Computed values

Calculations on an In atom (bonded to 6 O; 3.96 Å from the defect) at interstitial H (charge +1; as a hydroxyl; nearest metals In at 2.6 Å, In at 2.6 Å, Zn at 2.8 Å, Ga at 3.0 Å and Ga at 3.0 Å) in InGaZnO<sub>4</sub> (amorphous, low density, 5.53 g/cm³) with DFT (r2SCAN) (remark: such values missed their lab check, which had only other elements; a learned potential made the glass) yield a C_Q(¹¹⁵In) of -161 MHz and a η<sub>Q</sub> of 0.48.